Computed values

Bi + Bi system (two neutral atoms in free space), lowest electronic state found, relative to the separate atoms | scalar-relativistic LDA (remark: not checked against measurements) | interaction energy at a separation of 0.45 Å 8743.5 eV | interaction energy at a separation of 0.5 Å 6166.5 eV | interaction energy at a separation of 0.6 Å 3336.7 eV | interaction energy at a separation of 0.7 Å 1938.2 eV | interaction energy at a separation of 0.8 Å 1172.2 eV | interaction energy at a separation of 0.9 Å 729.1 eV
pair of neutral He and In atoms in vacuum, lowest electronic state found, relative to the separate atoms | scalar-relativistic PBE0 (remark: not checked against measurements) | interaction energy at a separation of 1.3 Å 6.789 eV | interaction energy at a separation of 1.4 Å 4.673 eV | interaction energy at a separation of 1.5 Å 3.267 eV | interaction energy at a separation of 1.6 Å 2.315 eV | interaction energy at a separation of 1.8 Å 1.198 eV | interaction energy at a separation of 2 Å 0.631 eV
pair of neutral O and Tl atoms in vacuum, lowest electronic state found, relative to the separate atoms | scalar-relativistic r²SCAN (remark: not checked against measurements) | interaction energy at a separation of 0.2 Å 10153.9 eV | interaction energy at a separation of 0.25 Å 6306.9 eV | interaction energy at a separation of 0.3 Å 4079.2 eV | interaction energy at a separation of 0.35 Å 2746.0 eV | interaction energy at a separation of 0.4 Å 1922.4 eV | interaction energy at a separation of 0.45 Å 1384.8 eV
pair of neutral Ti and La atoms in vacuum, lowest electronic state found, relative to the separate atoms | scalar-relativistic LDA (remark: not checked against measurements) | interaction energy at a separation of 0.7 Å 611.4 eV | interaction energy at a separation of 0.8 Å 380.7 eV | interaction energy at a separation of 0.9 Å 244.0 eV | interaction energy at a separation of 1 Å 153.8 eV | interaction energy at a separation of 1.1 Å 97.35 eV | interaction energy at a separation of 1.2 Å 62.60 eV